{"formula": "ReSi", "sg": "P213", "xc": "GGA-PBEsol", "density of states within about 0.2 eV of the Fermi energy [states/eV per atom]": 0.647}
{"formula": "TaNbCN", "sg": "R3m", "case": "neutral C(i), 28-atom host supercell", "xc": "GGA-PBEsol", "density of states within about 0.4 eV of the Fermi energy [states/eV per atom]": 0.317}
{"formula": "ordered Ge0.375Si0.625", "sg": "Cm", "case": "Bi(Ge) (site 3 of 3), Bi doping level: 8.33%", "xc": "GGA-PBE", "cell parameter a [Å]": 13.19, "unit-cell edge length b [Å]": 3.960, "unit cell dimension c [Å]": 6.869, "⟨d⟩ from the doped site to its 4 NNs [Å]": 2.689, "relative change in volume per atom [%]": 1.942}
{"formula": "Sc2Nb2AlGa3Sb4", "sg": "Cm", "xc": "GGA-PBE", "density of states within about 0.4 eV of the Fermi energy [states/eV per atom]": 0.431}
{"formula": "AlInGa4P3As3", "sg": "P1", "xc": "GGA-PBEsol", "Al–neighbour distance averaged over the 4 closest atoms [Å]": 2.422}
{"formula": "H4NiPdS2O10", "sg": "P-1", "xc": "GGA-PBE", "Pd–neighbour distance averaged over the 6 closest atoms [Å]": 2.357}
{"formula": "AgAuAs2O6", "sg": "C2/c", "xc": "PBE+D3", "remark": "doubtful: it includes the strain energy of another functional's geometry", "ΔE_mix vs. C2/c AgAsO3 and C2/c AuAsO3 [meV atom⁻¹]": 10.41}
{"formula": "orthorhombic ZnSiN2", "sg": "Pna21", "case": "(100) surface, 5.2 Å film", "xc": "HSE06@PBE", "ionization potential (IP) [eV]": 6.52}
{"formula": "zirconium orthogermanate", "sg": "I41/a", "case": "neutral Ge(Zr), 24-atom supercell, elemental reference states", "xc": "GGA-PBE", "remark": "doubtful: it includes the strain energy of another functional's geometry", "ΔEf [eV]": 7.65}
{"formula": "ordered Hf0.5Zr0.5", "case": "(11-20)-oriented film, thickness ≈ 10 Å, Ga substituted for the outermost Hf", "xc": "GGA-PBE", "density of states within about 0.2 eV of the Fermi energy [states/eV per atom]": 1.272}
{"formula": "Ga2AlAsSb2", "sg": "P3m1", "case": "Sn(Al), substitution level 1/4", "xc": "vdW-DF", "remark": "doubtful: it includes the strain energy of another functional's geometry", "substitution energy [eV]": 1.22}
{"formula": "CoNiSi4", "sg": "R-3m", "case": "neutral Ni vacancy, 24-atom cell, from the pure elements", "xc": "GGA-PBEsol", "ΔEf [eV]": 2.84}
{"formula": "PbSb2O6-type calcium metaantimonate", "case": "(11-20) facet, 7.9 Å thick", "xc": "GGA-PBEsol", "EA [eV]": 5.48}
{"formula": "ordered AlP0.5As0.5", "sg": "R3m", "xc": "GGA-PBE", "effective mass of electrons [mₑ]": 0.33}
{"formula": "PdSeS", "sg": "Pca21", "case": "(100) surface, 11.5 Å film", "xc": "r2SCAN meta-GGA", "remark": "doubtful: it includes the strain energy of another functional's geometry", "surface energy [J/m²]": 0.64}
{"formula": "HfPtSi", "sg": "Pnma", "case": "In(Si), substitution level 1/8", "xc": "GGA-PBE", "cell parameter a [Å]": 6.633, "unit-cell edge length b [Å]": 3.949, "unit cell dimension c [Å]": 7.638, "⟨d⟩ from the doped site to its 9 NNs [Å]": 2.796, "relative change in volume per atom [%]": 2.719}
{"formula": "Ti2NbTa2C5", "sg": "C2/m", "case": "B substituting for C (next to 1 Nb, 2 Ta and 3 Ti), 6.67% B", "xc": "GGA-PBE", "cell parameter a [Å]": 10.40, "unit-cell edge length b [Å]": 3.139, "unit cell dimension c [Å]": 7.675, "⟨d⟩ from the doped site to its 6 NNs [Å]": 2.237, "relative change in volume per atom [%]": 0.588}
{"formula": "BaSn5", "sg": "P6/mmm", "case": "Sr(Ba), Sr doping level: 16.7%", "xc": "r2SCAN+D3(BJ)", "remark": "doubtful", "density of states within about 0.4 eV of the Fermi energy [states/eV per atom]": 0.445}
{"formula": "Sr3Sc2Cu2O5S2", "sg": "I4/mmm", "case": "Se(S), substitution level 1/4", "xc": "GGA-PBEsol", "substitution energy [eV]": 0.21}
{"formula": "barium hydride chloride", "case": "(100)-oriented film, thickness: approx. 9 Å", "xc": "PBE0@PBE", "EA [eV]": 0.61}
{"formula": "HfTa2C3", "sg": "I4/mmm", "case": "Zr(Hf), substitution level 1/5", "xc": "GGA-PBEsol", "density of states within about 0.4 eV of the Fermi energy [states/eV per atom]": 0.291}
{"formula": "In2Al2P3Sb", "sg": "Pm", "case": "Ge(P) (site 2 of 3), substitution level 1/12", "xc": "GGA-PBEsol", "cell parameter a [Å]": 5.868, "unit-cell edge length b [Å]": 4.131, "unit cell dimension c [Å]": 8.262, "⟨d⟩ from the doped site to its 4 NNs [Å]": 2.508, "relative change in volume per atom [%]": 0.803}
{"formula": "aluminium oxide", "sg": "R-3", "case": "(11-20) facet, 4.8 Å thick", "xc": "GGA-PBEsol", "surface energy [J/m²]": 1.64, "lab value": "Al2O3 (phase not stated): mean surface energy = 0.905 J/m² (face)"}
{"formula": "cobalt dichloride", "case": "Li(Co) in a sheet, Li doping level: 14.3%", "xc": "LDA (VWN)", "calculated maximum bandgap in the neighbourhood of the Fermi energy [eV]": 0.811, "calculated energy of the lowest unoccupied state relative to the highest occupied state [eV]": 0.000}